Calculated properties

Compound, Symmetry, Method, Formation energy [eV per atom], lab value
RhRuSb2, No. 14, r²SCAN, -0.4, -
In2Te, No. 139, r2SCAN+rVV10, -0.1, "In2Te (orthorhombic, Pnnm): formation enthalpy -79.9 kJ/mol (298 K)"
ScMgRhPt, P42/mmc, r²SCAN, -1.0, -
Al3CY, No. 63, r²SCAN, -0.2, -
Sc2BeC2, I4/mmm, r2SCAN+rVV10, -0.5, -
NaCuSb, F-43m, r²SCAN, -0.1, -
SbSr2, No. 139, rev-vdW-DF2, -0.9, -
Rh3ScSi7, No. 167, r²SCAN, -0.7, -
RhTe2, No. 62, r²SCAN, -0.4, -
AgIPo, No. 129, r2SCAN+rVV10, -0.1, -
HSeTl, No. 57, r²SCAN, -0.2, -
Li2SnY, No. 216, r²SCAN, -0.5, -
Ga2LiO6Sb, No. 146, r²SCAN, -1.9, -
NaCaC2, Imm2, r²SCAN, 0.1, -
tetragonal CaCl2, -, HSE, -2.6, "CaCl2 (Pnnm): formation enthalpy -794.6 kJ/mol, or -2.745 eV/atom (298.15 K)"
ClCs2N9Rb2, No. 201, r²SCAN, -0.5, -
ClF13Sr7, No. 143, r²SCAN, -4.1, -
Au2Ta, No. 191, r²SCAN, -0.1, -
KNa2CuO2, C2/m, r2SCAN+rVV10, -1.3, -
AuGaNa2, No. 194, r²SCAN, -0.3, -
BiGaMg2Te2, No. 194, optB86b-vdW, -0.4, -
GaLi5Pd2, No. 115, GGA-PBEsol, -0.4, -
N2TaW, No. 187, r²SCAN, -0.7, -
F4LuNa, No. 141, r²SCAN, -3.9, -
Ba2Bi2Hg, No. 71, r2SCAN+rVV10, -0.9, -
Pb3S17Zn17, No. 156, r²SCAN, -0.9, -
FO2V, No. 62, r2SCAN+rVV10, -2.7, -
Ag2BrCl, No. 123, r²SCAN, -0.5, -
NaORb, No. 129, r2SCAN+rVV10, -1.3, -
YScAl, Pnma, r²SCAN, -0.3, -
C4ErNb3, No. 166, r²SCAN, -0.6, -
Na2SiO3, Cmc21, r2SCAN+rVV10, -2.6, "formation enthalpy -1518 kJ/mol (orthorhombic, 298 K)"